DFT (PBEsol) run on AlCd2 (space group Cmmm) (remark: without LO-TO splitting) finished: highest optical phonon frequency at Γ = 196 cm⁻¹
r2SCAN meta-GGA run on ordered SrS0.5Se0.5 (space group P4/mmm), -0.75% equibiaxial strain in (110) finished: strain along the (110) plane normal = 0.231 %
MACE-MPA-0 (machine-learned potential) run on Rh3Sc (space group P6_3/mmc) finished: G_VRH = 70.06 GPa, Hill Young's modulus EH = 185.6 GPa, second-order elastic constant C11 = 286.6 GPa, second-order elastic constant C12 = 134.0 GPa, second-order elastic constant C13 = 109.9 GPa, second-order elastic constant C33 = 305.8 GPa
r2SCAN meta-GGA run on wurtzite germanium carbide (space group P6_3mc) finished: atomic volume = 11.9 Å³/atom